Calculated properties

crystal  symmetry  method  lowest zone-center optical phonon frequency (negative if imaginary) [1/cm]
MoRu2Al  Fm-3m  PET-OMat-S (machine-learned potential)  172.3
Sc3In2N5  Immm  DFT-PBE  104.8
AgBiPI  R3m  DFT-PBEsol  56.53
CuInSSe  P3m1  PET-MAD-S 1.6 (machine-learned potential)  37.19